Computed values

Q: What does r²SCAN give for NiRh$_{6}$Pt in P4/mmm, no. 123?
A: The permittivity at 633 nm (ε1) is -32 and the permittivity at 633 nm (ε2) is 31.

Task: estimate the r²SCAN result for La2Rh5Cu2In in P4/mbm.
Answer: permittivity at 633 nm (ε1) -3.1 and permittivity at 633 nm (ε2) 19

Task: estimate the r²SCAN result for Mg6PdAu in I4/mmm.
Answer: permittivity at 633 nm (ε1) -22 and permittivity at 633 nm (ε2) 16

Task: estimate the r²SCAN result for SmAu2Si2 in I4/mmm.
Answer: permittivity at 633 nm (ε1) 4.1 and permittivity at 633 nm (ε2) 17

Task: estimate the r²SCAN result for Y$_{3}$Ag$_{4}$Si$_{4}$ in Immm, no. 71.
Answer: permittivity at 633 nm (ε1) 7.9 and permittivity at 633 nm (ε2) 19

Task: estimate the r²SCAN result for LaY2Ni4Al2 in C2/m.
Answer: permittivity at 633 nm (ε1) -4.7 and permittivity at 633 nm (ε2) 17

Task: estimate the r²SCAN result for Au$_{3}$InGaSb in P2$_{1}$/m, no. 11.
Answer: permittivity at 633 nm (ε1) -25 and permittivity at 633 nm (ε2) 22

Task: estimate the r²SCAN result for NbNi$_{12}$Si$_{3}$ in P4/mmm, no. 123.
Answer: permittivity at 633 nm (ε1) -9.1 and permittivity at 633 nm (ε2) 33

Q: What does r²SCAN give for HfMoCo$_{4}$ in F$\bar{4}$3m, no. 216?
A: The permittivity at 633 nm (ε1) is -2.5 and the permittivity at 633 nm (ε2) is 29.

Task: estimate the r²SCAN result for AuZn in P2/m.
Answer: permittivity at 633 nm (ε1) -11 and permittivity at 633 nm (ε2) 11

Q: What does r²SCAN give for ScCu$_{6}$Al in Pm$\bar{3}$, no. 200?
A: The permittivity at 633 nm (ε1) is 1.5 and the permittivity at 633 nm (ε2) is 27.

Task: estimate the r²SCAN result for La3Rh7P4 in C2/m.
Answer: permittivity at 633 nm (ε1) 4.8 and permittivity at 633 nm (ε2) 20

Task: estimate the r²SCAN result for ZrCu$_{2}$Cd in Fm$\bar{3}$m, no. 225.
Answer: permittivity at 633 nm (ε1) -1.2 and permittivity at 633 nm (ε2) 10

Task: estimate the r²SCAN result for HfTa$_{4}$Fe$_{5}$ in P4/mmm, no. 123.
Answer: permittivity at 633 nm (ε1) 8.6 and permittivity at 633 nm (ε2) 25

Q: What does r²SCAN give for Sc$_{6}$GeTe$_{5}$ in C2/m, no. 12?
A: The permittivity at 633 nm (ε1) is 6.8 and the permittivity at 633 nm (ε2) is 5.7.

Task: estimate the r²SCAN result for Rh$_{3}$Ga$_{2}$Al$_{2}$ in R$\bar{3}$m, no. 166.
Answer: permittivity at 633 nm (ε1) -3.0 and permittivity at 633 nm (ε2) 18

Task: estimate the r²SCAN result for ZrPdAu in I4mm, no. 107.
Answer: permittivity at 633 nm (ε1) 16 and permittivity at 633 nm (ε2) 14

Task: estimate the r²SCAN result for BaRhIn$_{3}$ in Cmmm, no. 65.
Answer: permittivity at 633 nm (ε1) -2.5 and permittivity at 633 nm (ε2) 15

Task: estimate the r²SCAN result for ScNiRuZn in Pmmm, no. 47.
Answer: permittivity at 633 nm (ε1) -1.2 and permittivity at 633 nm (ε2) 25

Q: What does r2SCAN+rVV10 give for Ca$_{3}$AgSn$_{3}$Bi$_{2}$ in P$\bar{6}$2m, no. 189?
A: The permittivity at 633 nm (ε1) is -0.24 and the permittivity at 633 nm (ε2) is 14.

Task: estimate the r²SCAN result for CaAg3 in R-3m.
Answer: permittivity at 633 nm (ε1) -14 and permittivity at 633 nm (ε2) 4.6

Q: What does r²SCAN give for AlAu₆Bi in P4/mmm?
A: The permittivity at 633 nm (ε1) is -19 and the permittivity at 633 nm (ε2) is 19.

Task: estimate the r²SCAN result for PrFe$_{2}$Si$_{2}$ in I4/mmm, no. 139.
Answer: permittivity at 633 nm (ε1) 2.2 and permittivity at 633 nm (ε2) 14

Q: What does r²SCAN give for CaMgCuGe$_{2}$ in I$\bar{4}$m2, no. 119?
A: The permittivity at 633 nm (ε1) is 3.6 and the permittivity at 633 nm (ε2) is 18.

Q: What does r²SCAN give for ScMgPd in P$\bar{6}$2m, no. 189?
A: The permittivity at 633 nm (ε1) is -10 and the permittivity at 633 nm (ε2) is 12.

Q: What does r²SCAN give for MgAl3 in Pm-3m?
A: The permittivity at 633 nm (ε1) is -52 and the permittivity at 633 nm (ε2) is 45.

Q: What does r²SCAN give for Ca$_{3}$Mg$_{7}$Ga$_{4}$ in C2/m, no. 12?
A: The permittivity at 633 nm (ε1) is -8.4 and the permittivity at 633 nm (ε2) is 19.

Q: What does r²SCAN give for Sm-type gadolinium metal?
A: The permittivity at 633 nm (ε1) is -0.03 and the permittivity at 633 nm (ε2) is 15.

Q: What does r²SCAN give for lanthanum (La) in P6/mmm, no. 191?
A: The permittivity at 633 nm (ε1) is -15 and the permittivity at 633 nm (ε2) is 25.

Task: estimate the r2SCAN+rVV10 result for PtSbS$_{4}$ in C2/m, no. 12.
Answer: permittivity at 633 nm (ε1) 13 and permittivity at 633 nm (ε2) 4.9

Q: What does r²SCAN give for Sc2Rh5InSi2 in P4/mbm?
A: The permittivity at 633 nm (ε1) is 2.7 and the permittivity at 633 nm (ε2) is 18.

Task: estimate the r²SCAN result for MgPd6Sb2 in C2/m.
Answer: permittivity at 633 nm (ε1) -5.0 and permittivity at 633 nm (ε2) 11